{"formula": "Zr2LaNaO6", "sg": "P4/mmm", "xc": "GGA-PBE", "E_form [eV per atom]": -3.1}
{"formula": "K3As", "sg": "Fm-3m", "case": "+2% biaxial strain in the (110) plane, other dimensions held", "xc": "PET-OMat-S (machine-learned potential)", "ΔE vs. the undeformed cell [meV/atom]": 2.696, "average in-plane stress (σ_xx + σ_yy)/2 (tensile > 0) [GPa]": 0.596}
{"formula": "ordered AlP0.5As0.5", "sg": "P-4m2", "xc": "PBE+D3(BJ)", "lowest zone-center optical phonon frequency (negative if imaginary) [cm⁻¹]": 117.0}
{"formula": "ordered ZnS0.5Se0.5", "sg": "P3m1", "case": "(0001) in-plane biaxial strain of +0.75%", "xc": "Stillinger-Weber (force field)", "volume [Å³/atom]": 22}
{"formula": "Mg2PdAg", "sg": "P4/mmm", "case": "+3.6% biaxial strain in the (110) plane, other dimensions held", "xc": "GGA-PBE", "electronic density of states near the Fermi level (within about 0.2 eV) [states/eV per atom]": 0.363, "mean Fermi speed [10⁵ m/s]": 9.478, "ΔE vs. the undeformed cell [meV/atom]": 21.27, "average in-plane stress (σ_xx + σ_yy)/2 (tensile > 0) [GPa]": 4.997}
{"formula": "NbBiC2", "sg": "P63mc", "xc": "LDA", "volume [Å³/atom]": 19}
{"formula": "GeSiO4", "sg": "P21/c", "xc": "LDA", "calculated minimum direct band gap [eV]": 2.793}
{"formula": "δ-HfN", "case": "uniaxially strained by -3% along [001]", "xc": "RPBE", "lowest zone-center optical phonon frequency (negative if imaginary) [cm⁻¹]": 467.6}